Simulation summary

[r2SCANh] VOF [Pmn21]: calculated band gap = 1.41 eV
[r2SCAN] CuMn3LiP3 [Pmn21]: calculated band gap = 0.00 eV
[HSE06] CsZnGaAs2 [I-4m2]: calculated band gap = 0.15 eV
[HSE06] beta-TiLi2O3: calculated band gap = 4.86 eV
[r2SCAN] CrScC2 [Pmmn]: calculated band gap = 0.00 eV
[r2SCAN] Ra2LaOsO6 [P63mc]: calculated band gap = 1.44 eV
[DD-r2SCANH] KOCN [R3m]: calculated band gap = 8.67 eV
[HSE06] ZnIn2S4 [P21]: calculated band gap = 2.31 eV; vs measured: ZnIn2S4 (phase not stated): band gap 2.2 eV
[DD-r2SCANH with spin-orbit coupling] Ag2SiP2 [I-42d]: calculated band gap = 0.67 eV
[r2SCAN] Ni2PtP6 [P21]: calculated band gap = 0.00 eV
[r2SCAN] FeCoF7 [Imma]: calculated band gap = 0.72 eV
[r2SCAN+rVV10] P4S5I2 [P1]: calculated band gap = 1.63 eV